DFT-PBEsol run on PdPtGeSi (Pm), under an applied pressure of 7.5 GPa finished: DOS at the Fermi level = 0.247 states/eV per atom
DFT-r2SCAN run on SrHfBi2Sb4 (P4/mmm), (001)-plane biaxial strain: +3% (remark: doubtful) finished: DOS at the Fermi level = 0.535 states/eV per atom